orthorhombic Au<sub>6</sub>Pd<sub>5</sub>Mg (Immm) by DFT-r2SCAN -> states at the Fermi level per eV per atom of its element (Pd 4d) 0.29, states at the Fermi level per eV per atom of its element (Au 5d) 0.11
Ag2ScSn3Te6 (C2/m) by r²SCAN+rVV10 -> states at the Fermi level per eV per atom of its element (Ag 4d) 0.079, states at the Fermi level per eV per atom of its element (Sc 3d) 0.27, states at the Fermi level per eV per atom of its element (Sn 5s) 0.17, states at the Fermi level per eV per atom of its element (Sn 5p) 0.078, states at the Fermi level per eV per atom of its element (Te 5s) 0.010, states at the Fermi level per eV per atom of its element (Te 5p) 0.27